Simulation summary

[HSE06] Cd5Be3S7Te (space group Cm), uniaxially strained by -1% along [010]: calculated energy band gap = 2.30 eV
[SevenNet-0 (machine-learned potential)] LaGa2Si2 (space group P-3m1) (remark: without LO-TO splitting): ω_max(Γ) = 285 cm-1